DFT results

We ran rev-vdW-DF2 on the (11-20) surface of In5P3As2 (space group R3m) (8.4 Å film) (remark: doubtful: it includes the strain energy of another functional's geometry) and found that its E_surf is 0.65 J m⁻².
When orthorhombic ordered NiGe0.5Si0.5(010) surface (space group Pmn2_1) (16.2 Å film) is calculated with DFT-PBE, the mean density of states in a window of roughly ±0.2 eV centred on E_F is 0.446 states/eV per atom.